First-principles data

ωB97M-V/SMD//B3LYP-D4 gives the aqueous cleavage of the Si-Si bond of SiHF-Si on an edge of a ten-atom cage cut from silicon and capped with H, as on a (100) face (a cluster model of silicon) by F⁻ (3 further explicit waters, etchant at 1 mol/L, associative path) (remark: this method missed its lab check) an electronic energy of the post-reaction complex with respect to the separated reactants of -154.5 kJ mol⁻¹.